DFT results

1. trigonal SnZrPtSe6 (P-31c): HSE06 calculated E_g 1.10 eV
2. monoclinic Au9PdAg2 (C2/m): mBEEF calculated E_g 0.00 eV